Computed values

wurtzite MgSe (P6₃mc, No. 186) / HSE06 (remark: doubtful: it includes the strain energy of another functional's geometry) / relative energy E_rel vs. the NiAs-type polymorph -25.00 meV atom⁻¹